Calculated properties

Within r2SCAN, Cr3Co [Pm-3n] is found to have a magnetization M of 0.7 Bohr magnetons per atom.
Ta7Ag [Im-3m] was studied in MN12-L, where its reflectance (589 nm) equals 62.48 %, its index of refraction n for 589 nm light equals 2.769, its extinction coefficient at 589 nm equals 3.913, its index of refraction n for 193 nm light equals 1.298 and its extinction coefficient at 193 nm equals 2.729.
The (100) face of ScPtIn2 [I4/mmm] (9.0 Å film) was studied in r2SCAN, where its specific surface energy equals 0.9 J m⁻².
Within PBEsol, a neutral Pb-on-Th antisite in Rb2ThPbS4 [P2/m] (32-atom cell, from the pure elements) (remark: doubtful) is found to have an E_f of 6.3 eV.
TiTaAl2C4 [C2/m] was studied in r2SCAN, where its density of electronic states g(E) within roughly 0.2 eV on either side of the Fermi level equals 0.297 states/eV per atom.
Within HSE06, the neutral V_Sr defect (14-fold site) in Sr5InGe2 [Fmmm] (32-atom cell, from the pure elements) (remark: doubtful: it includes the strain energy of another functional's geometry) is found to have an E_f of 1.7 eV.
Within HSE06, V2AlC MAX phase [P63/mmc] is found to have a density of electronic states g(E) within roughly 0.4 eV on either side of the Fermi level of 0.402 states/eV per atom.
Mg4ZnSTe3Se [P1] was studied in HSE06, where its E_form equals -1.1 eV per atom.
The neutral V_Sr defect (9-fold site) in Sr2As [I4/mmm] (30-atom cell) was studied in PBE0 (remark: doubtful), where its theoretical energy of the lowest unoccupied state relative to the highest occupied state equals 0.000 eV, its total spin magnetic moment of the cell equals 0.500 μB and its largest on-site spin moment equals 0.026 μB.
Within PBEsol, the (010) face of Ag2SnSe3 [Cmc2_1] (7.3 Å film) is found to have a CBM depth below vacuum of 4.7 eV.
Within r²SCAN+rVV10, the neutral V_La defect in Cs2LaLuS4 [P-3m1] (32-atom cell) is found to have a total spin magnetic moment of the cell of 3 μB and a largest on-site spin moment of 0.441 μB.
Within PBEsol, Br substituting for Te in AgAlSTe [I212121] (1 in 8) is found to have a theoretical maximum bandgap in the neighbourhood of the Fermi energy of 0.590 eV and a theoretical energy of the lowest unoccupied state relative to the highest occupied state of 0.000 eV.
Within LDA, A15 Nb3Ge is found to have a density of electronic states g(E) within roughly 0.4 eV on either side of the Fermi level of 1.089 states/eV per atom.
The neutral V_Mo defect in Ta3W3Mo [R3m] (28-atom cell) was studied in PBEsol, where its density of electronic states g(E) within roughly 0.4 eV on either side of the Fermi level equals 0.721 states/eV per atom.
Within PBEsol, the Ag_Pb defect in a sheet of PbFAt (1 in 8) (remark: doubtful) is found to have a vacuum work function of 5.5 eV.
PtTa2Te2Se4 [C2/m] was studied in rVV10, where its mean atomic volume equals 25 A^3/atom.
Within rSCAN, the neutral V_Ge defect in SnGeSi [I-4m2] (30-atom cell, from the pure elements) (remark: doubtful: it includes the strain energy of another functional's geometry) is found to have an E_f of 2.4 eV.
The (001) surface of CrRh2 [I4/mmm] (11.0 Å film) was studied in PBEsol, where its theoretical VBM–CBM gap equals 0.0 eV.
Within r2SCAN, orthorhombic SrCuO2 is found to have a density of electronic states g(E) within roughly 0.4 eV on either side of the Fermi level of 0.171 states/eV per atom.
The (100) face of Ni4Cu3Zn [I4/mmm] (5.9 Å film) was studied in HSE06 (remark: doubtful), where its density of electronic states g(E) within roughly 0.2 eV on either side of the Fermi level equals 0.302 states/eV per atom.
Within MACE-MPA-0 (machine-learned potential), the Zr_Ti defect in Ti2Mo [I4/mmm] (1 in 18) is found to have a ΔE_sub of 0.2 eV.
Within MACE-MPA-0 (machine-learned potential), Cl substituting for C (next to 3 Hf, 1 Nb and 2 V) in VHf2NbC4 [P-1] (1 in 16) is found to have a ΔE_sub of 0.4 eV.
A neutral H interstitial in Ba2MgSeO6 [Fm-3m] (40-atom cell, from the pure elements) was studied in HSE06 (remark: doubtful: it includes the strain energy of another functional's geometry), where its E_f equals 0.4 eV.
The (110) face of Hf2CN [P4/nmm] (9.1 Å film) was studied in AM05, where its density of electronic states g(E) within roughly 0.2 eV on either side of the Fermi level equals 0.141 states/eV per atom.